Computed values

According to PBEsol+D3(BJ), HgZn5Se6 (space group Pm) (-1% biaxial strain in the (001) plane) has a theoretical smallest direct gap of 0.560 eV.